Simulation summary

BiSbS3 (space group C2/m), two-dimensional (2D) nanosheet, 2 layers; PBE+D3(BJ); mean distance to the nearest neighbour: 2.710 Å; height between the outermost atoms: 15.73 Å; mean spacing of the layers: 9.144 Å
rock-salt ScN (space group Fm-3m), (001) slab, 6.8 Å film; DFT (PBE); mean distance to the nearest neighbour: 2.200 Å; distance between the film's outermost nuclei: 4.418 Å; shortest distance between two atoms: 2.191 Å
SiGe5C6 (space group P31m), (10-10) slab, 9.5 Å film; DFT (PBEsol); mean distance to the nearest neighbour: 1.725 Å; distance between the film's outermost nuclei: 8.362 Å; shortest distance between two atoms: 1.346 Å
TiCoNi2Si2 (space group Pmc21), (010) surface, 13.7 Å film; DFT-LDA; mean distance to the nearest neighbour: 2.279 Å; distance between the film's outermost nuclei: 12.34 Å; shortest distance between two atoms: 2.138 Å
NiSi, slab model of the (001) surface, about 9 Å thick, with Ir for the outermost Ni; DFT (PBEsol); mean distance to the nearest neighbour: 2.333 Å; height between the outermost atoms: 7.783 Å; distance from a replaced site to the nearest atom of the rest of the film: 2.328 Å
Hf3TiC2N2 (space group P4mm), (110) slab, 4.5 Å film; DFT (PBE); mean distance to the nearest neighbour: 2.154 Å; distance between the film's outermost nuclei: 2.421 Å; shortest distance between two atoms: 2.063 Å
LiAg2 (space group P2/m), (001) slab, 13.5 Å film; DFT-LDA; mean distance to the nearest neighbour: 2.730 Å; distance between the film's outermost nuclei: 12.44 Å; shortest distance between two atoms: 2.702 Å
delta′-NbN (space group P63/mmc), (10-10) surface, 10.3 Å film; DFT (PBE); mean distance to the nearest neighbour: 2.170 Å; distance between the film's outermost nuclei: 9.083 Å; shortest distance between two atoms: 2.134 Å
TiTaO4 (space group Cmmm), (010) slab, 6.7 Å film; DFT (PBEsol); mean distance to the nearest neighbour: 1.937 Å; distance between the film's outermost nuclei: 6.250 Å; shortest distance between two atoms: 1.895 Å
CaCl2-type CaBr2 (space group Pnnm), (001) surface, 10.8 Å film; DFT (PBEsol); mean distance to the nearest neighbour: 2.802 Å; distance between the film's outermost nuclei: 8.814 Å; shortest distance between two atoms: 2.759 Å
CdPb3O4 (space group P4mm), two-dimensional (2D) nanosheet, 2 layers; rev-vdW-DF2; mean distance to the nearest neighbour: 2.305 Å; height between the outermost atoms: 15.54 Å; mean spacing of the layers: 9.059 Å
Si3C (space group R3m), (11-20) slab, 6.6 Å film; DFT (PBEsol); mean distance to the nearest neighbour: 1.982 Å; distance between the film's outermost nuclei: 6.431 Å; shortest distance between two atoms: 1.825 Å
Hf5Te4 (space group I4/m), (001) surface, 5.7 Å film; DFT (PBE); mean distance to the nearest neighbour: 2.865 Å; distance between the film's outermost nuclei: 4.303 Å; shortest distance between two atoms: 2.826 Å
CoPd (space group C2/m), (100) slab, 13.1 Å film; DFT (PBE); mean distance to the nearest neighbour: 2.515 Å; distance between the film's outermost nuclei: 11.01 Å; shortest distance between two atoms: 2.409 Å
Ti2CTe2 (space group I4/mmm), two-dimensional (2D) nanosheet, 1 layer; rev-vdW-DF2; mean distance to the nearest neighbour: 2.378 Å; height between the outermost atoms: 3.924 Å; lattice constant a: 4.128 Å
CsCl-type PdAl, (110) slab, 10.9 Å film; DFT (PBE); mean distance to the nearest neighbour: 2.609 Å; distance between the film's outermost nuclei: 8.783 Å; shortest distance between two atoms: 2.565 Å